r2SCAN+U predicts that monoclinic CrV₂O₅ in Cc has a K0 of 214 GPa.

In the lab, PbTe (Fm-3m) shows a bulk modulus of 41 GPa (cubic, polycrystal, 293 K). r2SCAN+rVV10 predicts that B1 lead telluride has a K0 of 45 GPa.

r2SCAN gives hexagonal HoRh₆GeSi₃ in P6̄m2 a K0 of 215 GPa.

r2SCAN+U+rVV10 gives tetragonal Gd₂NiO₄ in I4/mmm a K0 of 175 GPa.

r2SCAN predicts that monoclinic rubidium tantalate in C2/m has a K0 of 76 GPa.

r2SCAN gives Zr5Rh2In4 in Pbam a K0 of 119 GPa.

PBEsol predicts that trigonal In₂Ga₄O₉ in P3̄c1 has a K0 of 198 GPa.

r2SCAN predicts that Ca3Ag3GeP2 in P-62m has a K0 of 71 GPa.

r2SCAN predicts that SrAu5Hg in I-4m2 has a K0 of 97 GPa.

r2SCAN predicts that tetragonal Ca₃Al₂O₆ (tricalcium aluminate) in I4/mmm has a K0 of 150 GPa.

r2SCAN gives Sr7MgRu8F48 in P1 a K0 of 33 GPa.

r2SCAN gives Pd4Au3In in I4/mmm a K0 of 160 GPa.